{"compound": "trigonal K₃HfTa₂O₉", "space_group": "P3̄m1, no. 164", "system": "point defect Sb_Ta, 1 in every 6 substituted", "method": "r²SCAN", "substitution energy [eV]": 5.70}
{"compound": "rhombohedral ScMoO₂", "space_group": "R3̄m, no. 166", "method": "r²SCAN", "remark": "doubtful: it includes the strain energy of another functional's geometry", "formation energy [eV per atom]": -2.32}
{"compound": "orthorhombic Rh₃Cu₃Ag", "space_group": "Cmcm, no. 63", "method": "MACE-MPA-0 (machine-learned potential)", "volume [Å³ per atom]": 13.9}
{"compound": "triclinic Au₃Ag₂In₂ (001)", "space_group": "P1̄, no. 2", "system": "13.2 Å slab", "method": "GGA-PBEsol", "work function [eV]": 4.11}
{"compound": "orthorhombic Ga₂AlAsP₂", "space_group": "C222₁, no. 20", "method": "HSE", "remark": "doubtful: it includes the strain energy of another functional's geometry", "energy of mixing from Ga2AlP3 and Ga2AlAs3 in the I-4m2 structure [meV/atom]": 7.977}
{"compound": "tetragonal NiAsO₄ (100)", "space_group": "I4₁md, no. 109", "system": "9.3 Å slab", "method": "r²SCAN", "calculated band gap [eV]": 0.00}
{"compound": "orthorhombic OsCl₄", "space_group": "Cmmm, no. 65", "system": "point defect Vac_Cl× (1-fold site), 30 atoms per supercell", "method": "rVV10", "net spin moment of the cell [μB]": 0.948, "largest spin moment on one atom [μB]": 1.133}
{"compound": "TiPt₂", "system": "slab model of the (010) surface, ca. 8 Å thick, outermost platinum exchanged for silver", "method": "HSE", "magnetic moment [μB per atom]": 0.42}